Q: What does HSE06-D3(BJ)//r2SCAN+rVV10 give for the reaction Ru(EtCp)* + H2 → RuH* + EtCpH on amorphous Si3N4 with 4.3 NH2 and 4.3 NH per nm², carrying the product of N-H* + Ru(EtCp)(NC4H4) → N-Ru(EtCp)* + pyrrole (1.16 nm² cell) (remark: not checked against measurements; a lower path may exist; its edge-sharing tetrahedra may be unusually reactive; one patch of a glass that a learned potential made; the precursor's own reaction is doubtful; the saddle covers only part of the step; the slab has a lower form)?
A: The surface reaction barrier starting from the adsorbed state is 0.90 eV and the transition-state energy relative to the separated reactants is 0.77 eV.

Q: What does optB88-vdW//r2SCAN+rVV10 give for the reaction SiMe2(nOct)(NMe2) → C12H28NSi* + H* (by C-H scission, on the surface's metal atoms; SiMe2(nOct)(NMe2) = (dimethylamino)dimethyl(octyl)silane) on clean TiN(100) (1.78 nm² cell) (remark: r2SCAN+rVV10 missed its lab check on barriers; crowded by its periodic images)?
A: The surface reaction barrier starting from the adsorbed state is 1.83 eV and the transition-state energy relative to the separated reactants is -0.09 eV.

Task: estimate the r2SCAN+rVV10 result for the reaction RuO4 → RuO3(Cl)* + O* (insertion of its Ru=O into the surface's bond to Cl, with what it took from the surface in brackets, in which further bonds part too) on Cu(100), with half a layer of Cl in fourfold hollows (c(2×2)) (1.01 nm² cell) (remark: this method missed its lab check on barriers; a higher saddle may lie on the way; the saddle may be that of another motion).
Answer: surface reaction barrier starting from the adsorbed state 0.79 eV and transition-state energy relative to the separated reactants 0.43 eV

Task: estimate the optB88-vdW//r2SCAN+rVV10 result for the reaction Ru(dmbd)(CO)3 → Ru(dmbd)(CO)2* + CO (Ru(dmbd)(CO)3 = tricarbonyl(2,3-dimethylbutadiene)ruthenium) on chlorinated monoclinic HfO2(-111), with 2.3 terminal Cl and 6.9 bridging Cl per nm² (1.31 nm² cell) (remark: r2SCAN+rVV10 missed its lab check on barriers; includes the strain of a crowded layer).
Answer: surface reaction barrier starting from the adsorbed state 1.62 eV and transition-state energy relative to the separated reactants 0.87 eV

Task: estimate the HSE06-D3(BJ)//r2SCAN+rVV10 result for the reaction O-H* + Ru(tmm)(CO)3 → O-Ru(CO)3(tmm·H)* (Ru(tmm)(CO)3 = tricarbonyl(trimethylenemethane)ruthenium) at a full inhibitor layer of butylphosphonic acid (bound by BuPO3H2 + OH* → PC4H10O3* + H2O; 3.4 per nm²), less one molecule per cell, on amorphous MoO3 with 4.1 OH per nm² (a model of molybdenum's native oxide) (1.46 nm² cell) (remark: not checked against measurements; a structure isn't fully relaxed; from a constrained structure, not a true saddle; one patch of a glass that a learned potential made; the reference layer relaxed to a lower form).
Answer: surface reaction barrier starting from the adsorbed state 1.65 eV

Task: estimate the r2SCAN+rVV10 result for the reaction O-H* + HfCl4 → O-HfCl3* + HCl on hydroxylated rutile SnO2(110), with 4.7 terminal OH and 4.7 bridging OH per nm² (1.29 nm² cell) (remark: this method missed its lab check on barriers; sensitive to the slab's thickness).
Answer: surface reaction barrier starting from the adsorbed state 0.88 eV and transition-state energy relative to the separated reactants -1.03 eV

Q: What does r2SCAN+rVV10 give for the reaction Ru(tmm)(CO)3 → Ru(tmm)(CO)2* + CO (Ru(tmm)(CO)3 = tricarbonyl(trimethylenemethane)ruthenium) on Si(100)-2×1 fully covered by H–Si–Si–NH2 dimers with the same orientation along the row (1.18 nm² cell) (remark: this method missed its lab check on barriers)?
A: The surface reaction barrier starting from the adsorbed state is 1.71 eV and the transition-state energy relative to the separated reactants is 1.21 eV.

Task: estimate the rev-vdW-DF2//r2SCAN+rVV10 result for the reaction C4H10N* + H2O → BuNH2 + OH* at a full inhibitor layer of butylamine (bound by BuNH2 → C4H10N* + ½ H2; 6.1 per nm²) on bare W(110) (1.48 nm² cell) (remark: r2SCAN+rVV10 missed its lab check on layers' densities and losses).
Answer: surface reaction barrier starting from the adsorbed state 0.69 eV, transition-state energy relative to the separated reactants 0.59 eV and reaction energy between isolated reactants and isolated products 0.18 eV

Task: estimate the optB88-vdW//r2SCAN+rVV10 result for the reaction [C2H3O2]* + MoO2(acac)2 → acac* + [C2H3O2]MoO2(acac)* (MoO2(acac)2 = bis(acetylacetonato)dioxomolybdenum) at a full inhibitor layer of acetic acid (bound by AcOH + OH* → C2H3O2* + H2O; 5.4 per nm²) on amorphous Al2O3 with 7.2 OH/nm² (1.11 nm² cell) (remark: not checked against measurements; a higher saddle may lie on the way; crowded by its periodic images; from a constrained structure, not a true saddle; one patch of a glass that a learned potential made; the reference layer relaxed to a lower form; the slab has a lower form).
Answer: surface reaction barrier starting from the adsorbed state 2.80 eV

Task: estimate the r2SCAN+rVV10 result for the reaction MoF6 → MoF4* + F* + F* at a full inhibitor layer of aniline (bound by aniline → C6H6N* + ½ H2; 2.6 per nm²) on clean (110) surface of molybdenum (1.54 nm² cell) (remark: not checked against measurements; the adsorbed precursor is ionized, so this holds only at about one per cell; the inhibitors move aside, over an unknown barrier).
Answer: surface reaction barrier starting from the adsorbed state 0.83 eV

Task: estimate the optB88-vdW//r2SCAN+rVV10 result for the reaction Hf(OtBu)4 → C16H35HfO4* + H* (by C-H scission, on the surface's metal atoms; Hf(OtBu)4 = tetrakis(tert-butoxo)hafnium) on Ru(0001) with a (2×2) overlayer of 0.25 ML O in hcp hollow sites (1.76 nm² cell) (remark: r2SCAN+rVV10 missed its lab check on barriers; includes a rearrangement of the surface).
Answer: surface reaction barrier starting from the adsorbed state 0.58 eV

Q: What does r2SCAN+rVV10 give for the reaction HfCp(NMe2)3 → Hf(C5H5)(NMe2)2* + NMe2* (HfCp(NMe2)3 = (cyclopentadienyl)tris(dimethylamido)hafnium) on hydroxylated wurtzite ZnO(0001), with 5.6 bridging OH per nm² (1.08 nm² cell) (remark: this method missed its lab check on barriers; a lower, reacted state exists; includes a rearrangement of the surface; the adsorbed molecule has a nearly broken bond; the polar slab has an unscreened field; the saddle may be that of another motion)?
A: The surface reaction barrier starting from the adsorbed state is 0.72 eV.

Q: What does ωB97M-V//r2SCAN+rVV10 give for the reaction MoO2(acac)2 → MoO2(acac)* + acac* (MoO2(acac)2 = bis(acetylacetonato)dioxomolybdenum) on amorphous WO3 with an OH density of 4.1 nm⁻², as a model of native W oxide (1.46 nm² cell) (remark: r2SCAN+rVV10 missed its lab check on barriers; a higher saddle may lie on the way; an approximate top, which may be no true saddle; one patch of a glass that a learned potential made)?
A: The surface reaction barrier starting from the adsorbed state is 0.81 eV and the transition-state energy relative to the separated reactants is -0.59 eV.

Q: What does r2SCAN+rVV10 give for the reaction O-[C3H9Si]* + Cu(hfac)2 → O-Cu(hfac)* + [C3H9Si]hfac (Cu(hfac)2 = bis(hexafluoroacetylacetonato)copper) at a full inhibitor layer of (dimethylamino)trimethylsilane (bound by SiMe3(NMe2) + H* → SiC3H9* + C2H7N; 0.7 per nm²) on methylated amorphous SiO2 (a model of SiOCH), with 2.8 Si-CH3 and 1.4 OH per nm² (1.45 nm² cell) (remark: not checked against measurements; an unconfirmed saddle; crowded by its periodic images; one patch of a glass that a learned potential made; the slab may have a lower form)?
A: The surface reaction barrier starting from the adsorbed state is 1.97 eV.

Task: estimate the r2SCAN+rVV10 result for the reaction RuCpEt(CO)2 → Ru(C5H5)Et(CO)* + CO* (RuCpEt(CO)2 = dicarbonyl(cyclopentadienyl)(ethyl)ruthenium) on amorphous RuO2 film on Ru(0001) bearing 3.8 OH/nm² (model of the native oxide on Ru) (1.57 nm² cell) (remark: this method missed its lab check on barriers; one patch of a glass that a learned potential made).
Answer: surface reaction barrier starting from the adsorbed state 1.25 eV and transition-state energy relative to the separated reactants 0.13 eV

Task: estimate the r2SCAN+rVV10 result for the reaction HfCpCl3 → C5H4Cl3Hf* + H* (by C-H scission, with the H going to the surface's N; HfCpCl3 = trichloro(cyclopentadienyl)hafnium) on bare cubic TaN(100), distorted (1.54 nm² cell) (remark: this method missed its lab check on barriers; a structure isn't fully relaxed; its electronic state is in doubt; the ideal slab's distortion is peculiar to this cell).
Answer: surface reaction barrier starting from the adsorbed state 1.35 eV

Q: What does r2SCAN+rVV10 give for the reaction C4H10O3P* + H2O → BuPO3H2 + OH* at a full inhibitor layer of butylphosphonic acid (bound by BuPO3H2 → PC4H10O3* + ½ H2; 4.8 per nm²) on bare Pt(111) (1.67 nm² cell) (remark: this method missed its lab check on layers' densities and losses; a higher saddle may lie on the way)?
A: The surface reaction barrier starting from the adsorbed state is 1.52 eV and the transition-state energy relative to the separated reactants is 1.12 eV.

Q: What does optB88-vdW//r2SCAN+rVV10 give for the reaction Si-H* + MoCl5 → Si-MoCl4* + HCl on Si0.5Ge0.5(100)-(2×1):H (1 H per dimer atom) (1.22 nm² cell) (remark: r2SCAN+rVV10 missed its lab check on barriers; one random arrangement of the alloy)?
A: The surface reaction barrier starting from the adsorbed state is 0.82 eV and the transition-state energy relative to the separated reactants is -0.17 eV.

Task: estimate the ωB97M-V//r2SCAN+rVV10 result for the reaction MoH(C5H5)2* + H2 → MoH2(C5H5)2* + H* (with that H on an atom that held the fragment, and then MoC10H12 leaves to the gas) on amorphous Ta2O5 with 4.7 OH per nm², carrying the product of O-H* + MoCp2H2 → O-MoH(C5H5)2* + H2 (1.27 nm² cell) (remark: not checked against measurements; a lower path may exist; one patch of a glass that a learned potential made; the precursor's own reaction is doubtful; the slab has a lower form).
Answer: surface reaction barrier starting from the adsorbed state 1.11 eV and transition-state energy relative to the separated reactants 1.01 eV

Task: estimate the rev-vdW-DF2//r2SCAN+rVV10 result for the reaction MoOF3* + H2 → MoHOF2* + HF on AlN(0001) surface (3/4 ML NH2 + 1/4 ML NH3 atop Al) bearing N-MoOF3* formed from N-H* and MoOF4 with release of HF (1.00 nm² cell) (remark: not checked against measurements; the polar slab has an unscreened field; the precursor's own reaction is doubtful; the reference surface relaxed to a lower form).
Answer: surface reaction barrier starting from the adsorbed state 1.36 eV, transition-state energy relative to the separated reactants 1.31 eV, energy of the adsorbed products relative to the separated reactants 1.04 eV, reaction energy between isolated reactants and isolated products 1.52 eV and reaction energy for desorption of the gaseous product 0.48 eV

Q: What does rev-vdW-DF2//r2SCAN+rVV10 give for the reaction MoO2(acac)* + H2 → MoHO(OH)(acac)* on amorphous TiO2 with 4.1 OH per nm², carrying the product of O-H* + MoO2(acac)2 → O-MoO2(acac)* + Hacac (1.46 nm² cell) (remark: not checked against measurements; one patch of a glass that a learned potential made; the precursor's own reaction is doubtful)?
A: The surface reaction barrier starting from the adsorbed state is 1.94 eV, the transition-state energy relative to the separated reactants is 1.85 eV and the reaction energy before product desorption, relative to the separated reactants, with the surface annealed is 0.89 eV.